{"compound": "TiAl₃", "space_group": "I4/mmm", "system": "Fᵢ migration, F adjacent to 3 Al and 1 Ti at the highest saddle for diffusion parallel to the (001) plane", "method": "r2SCAN meta-GGA", "energy ħω of the lower of the two F modes transverse to the diffusion path (frozen lattice) [meV]": 36, "ħω of F (stiffer of two modes perpendicular to the path, fixed host) [meV]": 53}